{"formula": "Cd2HgMgSe4", "sg": "I-42m", "case": "(101) surface plane, top layer a half-occupied layer of Hg, then Se, from the bulk band edges", "xc": "r²SCAN+rVV10", "CBM depth below vacuum [eV]": 5.25}
{"formula": "BiAgS2", "sg": "R-3m", "case": "(0001) surface plane, top layer a half-occupied layer of Ag, then S, from the bulk band edges", "xc": "HSE06", "CBM depth below vacuum [eV]": 3.69}
{"formula": "UPr2Se5", "sg": "Pnma", "case": "(001) surface plane, top layer Se, then 3 Se, from the bulk band edges", "xc": "r²SCAN+rVV10", "remark": "4f levels left out", "CBM depth below vacuum [eV]": 4.92}
{"formula": "SnCrGaO6", "sg": "P4_2nm", "case": "(101) surface plane, top layer O, then GaO, from the bulk band edges", "xc": "r2SCAN", "CBM depth below vacuum [eV]": 7.58}
{"formula": "KH2PO4", "sg": "Fdd2", "case": "(010) surface plane, top layer H, then O and O, from the bulk band edges", "xc": "r2SCAN", "CBM depth below vacuum [eV]": 0.64}
{"formula": "CrBr3", "sg": "R-3", "case": "(0001) surface plane, top layer 3 Br, then 2 Cr, from the bulk band edges", "xc": "r²SCAN+U+rVV10", "CBM depth below vacuum [eV]": 4.96}
{"formula": "SnP2N4", "sg": "Cmm2", "case": "(110) surface, ending in half a plane of Sn2N4 over 2 N, from the bulk band edges", "xc": "r2SCAN", "CBM depth below vacuum [eV]": 3.21}
{"formula": "CuC4N2H4Cl2", "sg": "C2/m", "case": "(20-1) surface, ending in 2 H over 2 C, from the bulk band edges", "xc": "HSE06", "CBM depth below vacuum [eV]": 3.85}